PBEsol ΔSCF on r2SCAN+rVV10 geometries gives a C atom (in C4H10AlO; bonded to 3 H and Al) of reacted AlMe2(OiPr) (split into C4H10AlO (on Al and N) and CH3 (on Al)) on pristine AlN(10-10) (adsorbate coverage of 0.59 per nm²) (remark: its lab check passed, but had no case like this; other products may be lower) a core-level C 1s binding energy (from the vacuum level of the adsorbate-free surface, calibrated to one measured line) of 288.81 eV.
HSE06 on r2SCAN geometries gives an O atom (bonded to 3 In and 1 Zn; 2.81 Å from the defect) at an O vacancy (charge +2; the missing O was bonded to 2 In, 1 Ga and 1 Zn; nearest metals In at 2.1 Å, Ga at 2.2 Å, In at 2.3 Å, Zn at 2.6 Å and In at 3.2 Å) in a-InGaZnO (In:Ga:Zn = 2:3:1) (remark: such values missed their lab check; a learned potential made the glass) a quadrupole coupling C_Q of ¹⁷O of 3.96 MHz.